At the RPBE level, the complex formed by a substitutional Ge atom and a vacancy in hcp cobalt (space group P6_3/mmc) (at the lowest point of the migration energy curve) (remark: a rival form or path lies close; this method missed its lab check) shows a lowest eigenvalue of the elastic dipole tensor (positive for lattice expansion) of -1.0 eV, an intermediate principal elastic dipole component (sign convention: positive = expansive) of -0.4 eV and a largest principal value of the elastic dipole tensor (positive for lattice expansion) of -0.2 eV.